First-principles data

When HfTaTiSi6 (P2, no. 3) is calculated with HSE06, the formation energy is -0.54 eV/atom.
When WRuCu2 (Ama2, no. 40) is calculated with vdW-DF-cx (remark: doubtful: it includes the strain energy of another functional's geometry), the formation energy is 0.24 eV/atom.
When BaAuZn2Si (I4mm, no. 107) is calculated with vdW-DF3-opt2, the formation energy is -0.44 eV/atom.
When HfZr2N (C2, no. 5) is calculated with r²SCAN+SOC, the formation energy is -1.05 eV/atom.
We ran SCAN+rVV10 on NaTlS2 (P-6m2, no. 187) and found that its formation energy is -0.56 eV/atom.
When Rb3K3OSe2 (Fmm2, no. 42) is calculated with HSE06, the formation energy is -1.03 eV/atom.
We ran r2SCAN on WRe2S5Te (Cm, no. 8) (remark: doubtful: it includes the strain energy of another functional's geometry) and found that its formation energy is -0.45 eV/atom.
We ran HSE06 on NbAl2C2 (R-3m) and found that its formation energy is -0.24 eV/atom.
When AuAlS2 (C2/c, no. 15) is calculated with rMS-RPBEl, the formation energy is -0.63 eV/atom.
When Li2GaScO4 (P2/m, no. 10) is calculated with r2SCAN, the formation energy is -2.66 eV/atom.
We ran r2SCAN on In4SiGe3O14 (R-3m, no. 166) and found that its formation energy is -1.98 eV/atom.
When Ti2Ru (P4/mmm, no. 123) is calculated with r²SCAN+rVV10, the formation energy is -0.55 eV/atom.
We ran optPBE-vdW on Pt2CoAl (P4/mmm, no. 123) and found that its formation energy is -0.55 eV/atom.
When MgSc2Ir (P4/mmm, no. 123) is calculated with SCAN+rVV10, the formation energy is -0.65 eV/atom.
We ran r2SCAN on BaAg2Si2 (I4/mmm, no. 139) and found that its formation energy is -0.27 eV/atom.
When Ta2WNb2C5 (P3m1, no. 156) is calculated with optPBE-vdW, the formation energy is -0.25 eV/atom.
When Ba2SrIn2AsP3 (Cm, no. 8) is calculated with r²SCAN+D3(BJ), the formation energy is -1.02 eV/atom.
We ran BEEF-vdW on Si2CGe (Fmm2, no. 42) and found that its formation energy is 0.36 eV/atom.
We ran r²SCAN+D3(BJ)+SOC on InAl2Ga2PAs4 (Cm, no. 8) (remark: doubtful: it includes the strain energy of another functional's geometry) and found that its formation energy is -0.50 eV/atom.
We ran RPA@r²SCAN on KAlSbH (R3m, no. 160) and found that its formation energy is -0.46 eV/atom.
When AgAuCuSbTe4 (P222, no. 16) is calculated with PET-MAD-S 1.6 (machine-learned potential), the formation energy is 0.04 eV/atom.
When Ge7Si3 (R3m, no. 160) is calculated with HSE06, the formation energy is 0.01 eV/atom.
We ran r²SCAN+D3(BJ) on RuWO4 (I41md, no. 109) and found that its formation energy is -1.78 eV/atom.
We ran SCAN on LiZn2GaSe4 (I-42m) (remark: doubtful: it includes the strain energy of another functional's geometry) and found that its formation energy is -0.89 eV/atom.